Simulation summary

cubic Pd12InPb3 (Im-3m) / MACE-MPA-0 (machine-learned potential) / shear modulus (Hill average) 46.68 GPa / Young's modulus (Hill average) 125.4 GPa / highest zone-centre vibration of the computed cell 167.2 cm⁻¹ / energy of mixing from Pd3In and Pd3Pb in the Pm-3m structure -5.619 meV/atom / Poisson's ratio (Hill average) 0.343 / longitudinal speed of sound in a polycrystal 4.025 km/s
rhombohedral KNaTa2O6 (R3) / rSCAN (remark: doubtful: it includes the strain energy of another functional's geometry) / energy of mixing from NaTaO3 and KTaO3 in the R-3 structure 15.05 meV/atom
B1 ScSb, (1 1 0) slab, 10.2-Å-thick slab / DFT-LDA / mean distance to the nearest neighbour 2.830 Å / distance between the film's outermost nuclei 8.543 Å / shortest distance between two atoms 2.762 Å
rhombohedral Sc2GaAlO6 (R3), neutral vacancy on the scandium sublattice (V_Sc) (site 1 of 2), 40-atom supercell / DFT (r2SCAN) / net spin moment of the cell 3 μB / largest spin moment on one atom 0.604 μB
YGa2, (11-20) film, about 8 Å thick, with Li for the outermost Ga / optB88-vdW / work function 3.59 eV
Al3InN4 (P-43m), Sn substituting for In, 1 in 4 / DFT (PBE) / calculated widest gap near the Fermi level 2.111 eV / calculated gap between filled and empty levels 0.000 eV
In5GaN6 (Cm) / DFT (PBE) / density 6.576 g/cm³ / mean distance to the nearest neighbour 2.093 Å / lattice constant a 6.080 Å / lattice constant b 10.54 Å / lattice constant c 6.078 Å / β of the conventional cell 109.4 °
monoclinic SnGe2N4 (P21/m) / PBEsol+D3(BJ) / calculated widest gap near the Fermi level 1.189 eV / calculated gap between filled and empty levels 1.189 eV
trigonal Ti2NbCN2 (P3m1), neutral vacancy on the carbon sublattice (V_C), 24-atom supercell / DFT (r2SCAN) / density of states within about 0.4 eV of the Fermi level 0.422 states/eV per atom
rhombohedral ordered InP0.6Sb0.4 (R3m), (11-20) slab, 8.7-Å-thick slab / PBE0 / calculated band gap 2.20 eV
orthorhombic Ga5PAs2Sb2 (Imm2), (1 0 0) slab, 4.2-Å-thick slab / PET-MAD-S 1.6 (machine-learned potential) / surface energy 0.51 J/m2
TaWMo (I4mm), (110) surface, 9.0 Å film / MACE-MPA-0 (machine-learned potential) / surface energy 2.95 J/m2
AlSb (F-43m), (110) surface, 6.5 Å film / PET-OMat-S (machine-learned potential) / surface energy 0.55 J/m2
orthorhombic BiSbSe2I2 (Pmc21) / PBE+D3(BJ) / energy of formation -0.53 eV/atom
cubic Tc (Fm-3m), ruthenium at a substitutional site (Ru_Tc), substituted fraction x = 1/27 / PET-OMat-S (machine-learned potential) / substitution energy 0.01 eV
rhombohedral In2Ga2AlAs5 (R3m), (11-20) slab, 6.3-Å-thick slab / DFT (PBE) / electron affinity 4.60 eV